Simulation summary

ωB97M-V//ωB97X-D3(BJ) gives the gas-phase ion-pair formation e⁻ + SiH3(NiPr2) → SiH2(NiPr2)⁺ + H⁻ + e⁻ (remark: not checked against measurements) a thermodynamic threshold (T = 0 K) of 8.95 eV.
ωB97M-V//ωB97X-D3(BJ) gives the electron-attachment-induced fragmentation of vapor-phase CHClBr₂ into CHBr₂⁻ and neutral Cl (remark: not checked against measurements) a thermodynamic threshold (T = 0 K) of 1.52 eV.
B2GP-PLYP-D3(BJ)//ωB97X-D3(BJ) gives the fragmentation of gaseous Si₅H₁₂ into Si(SiH₃)₃ and SiH₃⁻ upon electron capture (remark: not checked against measurements) a thermodynamic threshold (T = 0 K) of 1.86 eV.
r2SCAN-D4//ωB97X-D3(BJ) gives the gas-phase dissociative ionization e⁻ + SiHClBrI → SiClBrI + H⁺ + 2 e⁻ (remark: not checked against measurements) a thermodynamic threshold (T = 0 K) of 17.10 eV.
B2GP-PLYP-D3(BJ)//ωB97X-D3(BJ) gives the reaction WCl₅(OH)(g) + e⁻ → WCl₄(OH)⁺(g) + Cl(g) + 2e⁻ (remark: not checked against measurements) a thermodynamic threshold (T = 0 K) of 10.45 eV.
B2GP-PLYP-D3(BJ)//ωB97X-D3(BJ) gives the dissociative attachment process e + TaO₂F → O⁻ + TaOF in the gas phase (remark: not checked against measurements) a thermodynamic threshold (T = 0 K) of 5.56 eV.
CCSD(T)//ωB97X-D3(BJ) gives the dissociative attachment process e + InCl(NH₂)₂ → Cl⁻ + In(NH₂)₂ in the gas phase (remark: not checked against measurements) a thermodynamic threshold (T = 0 K) of 0.53 eV.
r2SCAN-D4//ωB97X-D3(BJ) gives the gas-phase dissociative electron attachment e⁻ + Zr(SiH3)(OMe)3 → Zr(SiH3)(OMe)2 + OCH3⁻ (remark: not checked against measurements) a thermodynamic threshold (T = 0 K) of 3.54 eV.